First-principles data

With MACE-MPA-0+D3(BJ) (machine-learned potential), we obtain for ZrS2I2 (space group #12) a B0 of 18 GPa.
With MACE-MPA-0 (machine-learned potential), we obtain for SrMgZnSb2O8 (space group P3) a B0 of 64 GPa.
Calculations on Ag3Au2 (space group #71) with EAM (force field) yield a B0 of 126 GPa.
Calculations on ZnHgBeTe3 (space group #44) with PET-OMat-S+D3(BJ) (machine-learned potential) yield a B0 of 49 GPa.
Calculations on ordered Zr0.5Ti1.5Ge (space group #42) with MACE-MPA-0 (machine-learned potential) yield a B0 of 135 GPa.
Calculations on MnPt4Zn3 (space group Pmmm) with HSE06 yield a B0 of 179 GPa.
Calculations on In2Ca2S5 (space group #164) with PET-OMAD-S+D3(BJ) (machine-learned potential) yield a B0 of 48 GPa.
With MACE-MPA-0 (machine-learned potential), we obtain for Mn2Ag2AlS6 (space group C2/m) a B0 of 45 GPa.